DFT results

## TiSi2O6 [C222], P2 order with 33% unlike pairs
SevenNet-l3i5 (machine-learned potential) results
energy relative to the C222 order with 67% unlike pairs: 12.45 meV/atom